Computed values

Crystal & Symmetry & Method & Remark & Energy of mixing from BeCdSn2As4 and BeCdPb2As4 in the I-4 structure [meV/atom] \\
\hline
As8 Be2 Cd2 Pb3 Sn1 & C2 & DFT-HSE06 & doubtful: it includes the strain energy of another functional's geometry & -1.732 \\